Computed values

gaseous CrOCl3, name: trichlorooxochromium / r²SCAN-D4//ωB97X-D3(BJ) (remark: not checked against measurements; the double hybrid and the other functionals disagree) / vertical ionisation energy (VIE) 9.76 eV / ionization energy (adiabatic) 9.61 eV / anion VDE 4.19 eV
CoAl(110) slab with Al/Co termination carrying adsorbed Al(CH<sub>3</sub>CH(CH<sub>2</sub>)CH<sub>3</sub>)(CH<sub>2</sub>CHCH<sub>2</sub>) / r²SCAN+rVV10//rev-vdW-DF2 (remark: the same calculation in rev-vdW-DF2 missed its lab check; the slab's lower magnetic state isn't used) / reaction energy of formation from solid aluminum, gaseous CH<sub>4</sub> and gaseous H<sub>2</sub> 3.40 eV
beta-Si<sub>3</sub>N<sub>4</sub> (space group P6<sub>3</sub>/m), substitutional niobium on the silicon site, in its lowest form at each charge / HSE06 (remark: the supercell may bias an open shell's anisotropy; not checked against measurements) / E<sub>f</sub>(strained) − E<sub>f</sub>(unstrained) for q = -1 at E<sub>F</sub> = E<sub>VBM</sub>, hydrostatic ΔV/V<sub>0</sub> = -1.5% 284 meV / E<sub>f</sub>(strained) − E<sub>f</sub>(unstrained) for q = -1 at E<sub>F</sub> = E<sub>VBM</sub>, hydrostatic ΔV/V<sub>0</sub> = +1.5% -284 meV / formation enthalpy change of the defect in charge state -1 with -2% equibiaxial strain in the (001) plane, Fermi energy at the valence-band edge 437 meV / formation enthalpy change of the defect in charge state -1 with +2% equibiaxial strain in the (001) plane, Fermi energy at the valence-band edge -494 meV / change in defect formation energy at -1% strain under uniaxial stress along [100] for charge state -1, most favorable orientation, Fermi level at the VBM 12 meV / change in defect formation energy at +1% strain under uniaxial stress along [100] for charge state -1, most favorable orientation, Fermi level at the VBM -165 meV
Cu<sub>2</sub>Al<sub>3</sub> (space group P-3m1), copper interstitial / RPBE + transition-state theory with r²SCAN vibrations (remark: the same calculation in r2SCAN missed its lab check on diffusion in compounds) / lg D of the defect itself, ⊥ c, 300 °C, D in cm² s⁻¹ -9.8
homogeneous gas reaction in which Co(CO)<sub>2</sub>(NO) oxidatively adds SiH<sub>2</sub>Cl<sub>2</sub> to afford CoH(SiHCl<sub>2</sub>)(CO)<sub>2</sub>(NO) / transition-state theory with Eckart tunneling on PW6B95-D3(BJ)//ωB97X-D3(BJ) (remark: the same calculation in ωB97M-V missed its lab check on rates; in ωB97M-V at 300 °C it's limited by the product's own Gibbs energy, so only an upper bound; spin-contaminated; part of the path wasn't followed, so the barrier may be higher; overstated, as the saddle lies below the reactants; may be far slower at low pressure; the bond is only partly broken in the product) / log10 of the bimolecular rate constant in cm³/(molecule·s) at 100 °C (high-pressure limit) -10.1 / log10 of the bimolecular rate constant in cm³/(molecule·s) at 200 °C (high-pressure limit) -11.2 / log10 of the bimolecular rate constant in cm³/(molecule·s) at 300 °C (high-pressure limit) -11.9 / log10 of the bimolecular rate constant in cm³/(molecule·s) at 400 °C (high-pressure limit) -12.4
TiN(001)/amorphous HfO<sub>2</sub>/TiN(001) with an excess of 5.2 O atoms nm⁻², Hf atom (bonded to 6 O at 1.95 to 2.20 Å; bonded to the added O; 3.9 Å into the amorphous HfO2 from the electrode's outer plane) at interstitial O (4.3 Å into the amorphous HfO2 from the electrode's outer plane) in a stack / LAK ΔSCF on r²SCAN geometries (remark: atoms' shifts narrowly missed their lab check; one small model of the interface; the stack has a lower, rebuilt form; includes a wider rearrangement of the stack; atoms move off their sites; the frozen core made Hf's shifts 21% too large in test molecules) / defect-induced shift in the Hf 4f binding energy of the same atom -0.19 eV
p(2×1)-O/Mo(110) (0.5 ML, threefold hollow), C atom (in C6H18HfN3; bonded to 3 H and N; one of 6 alike) of reacted Hf(NMe2)4 (split into C6H18HfN3 (on Mo and O) and C2H6N (on Mo)), coverage 0.89 per nm² / PBEsol ΔSCF on r²SCAN+rVV10 geometries (remark: not checked against measurements; other products may be lower) / binding-energy shift ΔE<sub>B</sub> of the C 1s level from that of C bound to 3 H and N in gaseous Hf[N(CH3)2]4 after addition of the adsorbate-free surface's work function φ -0.60 eV
ordered Hf<sub>0.5</sub>Zr<sub>0.5</sub>O<sub>2</sub> (space group Pc), substitutional titanium on the hafnium site, polar orthorhombic phase, Hf and Zr in alternate (001) planes, charge -2, spin 1, about C1 symmetry, nucleus: Zr with 7 O at 2.05 to 2.34 Å, 3.38 Å from the atom with the most spin / DD-PBE0 on HSE06 geometries (remark: not checked against measurements) / quadrupolar coupling constant of ⁹¹Zr 18.9 MHz
rock salt GaN with Mg on 16.7% of the cation sites and Ti on 16.7% of the cation sites, stress-free, one quasi-random Ga32Mg8Ti8N48 cell / r²SCAN+rVV10 / effective number of nearest neighbors of N 5.9 / average bond length of N 2.111 Å
(O<sub>2</sub>)_i in a-InGaO (In:Ga = 1:5), at a site beside a void where it rests at charge 0 as a triplet O2 molecule, with O bonded to no metal, and O bonded to no metal / DD-PBE0 (remark: a learned potential made the glass; not checked against measurements, and a related check on crystals missed; one site in one model; includes a lasting rearrangement of the glass) / transition level (-2/0) below E<sub>c</sub> 1.24 eV / acceptor level (-1/0) below E<sub>c</sub> 1.44 eV / double acceptor level (-2/-1) below E<sub>c</sub> 1.05 eV
uncovered W(110) vs. NH<sub>2</sub>/NH-terminated amorphous Si<sub>3</sub>N<sub>4</sub> (4.3 and 4.3 per nm² respectively), initial uptake of Si2Cl6 after the inhibitor aniline (100 Pa; a full layer wherever it stays), precursor at 10 Pa / transition-state theory on r²SCAN+rVV10 (no better than guessing on published processes) (remark: this method missed its lab check on sticking probabilities; first steps on ideal surfaces, not a film's selectivity; one patch of a glass that a learned potential made; the limits are for a further step that takes 1 s or no time; the slab has a lower form; this approach missed its lab check on selectivity; uptake on W(110) is rough) / minimum log10 ratio of the uptake rate on W(110) to that on Si<sub>3</sub>N<sub>4</sub> at 550 °C -0.1 / log10(uptake rate on W(110) / uptake rate on Si<sub>3</sub>N<sub>4</sub>) at 550 °C, upper limit 3.4
wurtzite AlN with Dy on 33.3% of the cation sites, stress-free, one quasi-random Al32Dy16N48 cell / HSE06 (remark: not checked against measurements) / lattice parameter a 3.349 Å / unit-cell edge c 5.192 Å
the gas-phase protolysis Ni(CH2CHCH2)2 + N2H4 → Ni(CH2CHCH2)(NH2NH) + CH3CHCH2 / PBE0-D3(BJ)//ωB97X-D3(BJ) (remark: the same calculation in ωB97M-V missed its lab check on activation energies) / enthalpy of activation at 298 K (singlet pathway, from separated reactants) 53.1 kJ/mol
first transition state in the aqueous cleavage of the Si-O bond of Si(CH3)(OH)2-OSi(OH)3 (a cluster model of a low-k organosilicate) by OH⁻, 3 further explicit waters, etchant at 1 mol/L, associative path; at this point: Si-O forms and H transfer / ωB97M-V/SMD//B3LYP-D4 / Wiberg bond index of the Si–O bond to the leaving group 0.69 / IAO atomic charge at the Si centre 1.77 e / intrinsic atomic orbital (IAO) charge of the departing oxygen -1.03 e / Si-O Wiberg bond order (forming bond) 0.36
PdBi (space group P6<sub>3</sub>/mmc) / RPBE / lattice parameter a 4.355 Å / unit-cell edge length c 5.826 Å; vs lab value: a = 4.23, c = 5.69 Å (sobolevskite)
α-cristobalite SiO2(101) with 4.9 Si-CH3 per nm², C atom (in C5H8O2; bonded to O and 2 C, and to C of the surface) of reacted acetylacetone (enol) (turned into C6H11O2 (with CH3 from the slab, on Si)), coverage 0.61 per nm² / HSE06 ΔSCF on r²SCAN+rVV10 geometries (remark: not checked against measurements; other products may be lower) / C 1s BE relative to C coordinated to O and 2 C in acetylacetone vapor (1.31, 1.38 and 1.49 Å from the adjacent heavy atoms) -1.25 eV